Calculated properties

amorphous SiO2 with 4.1 OH per nm², band of the Si-O stretch of OH bonded to Si (mixed with the Si-O stretch of O bonded to Hf and Si; the higher in wavenumber of 2 such; one mode per cell) at the reacting site after the step O-H* + O-HfI3* → (O)2HfI2* + HI (earlier: HfI4 binds at O-H and loses I as HI), 1.5 nm² cell
functional: rev-vdW-DF2
remark: not checked against measurements; one small patch, and a learned potential made the glass; the product may have lower forms
infrared band strength per cell for out-of-plane polarisation: 82 km/mol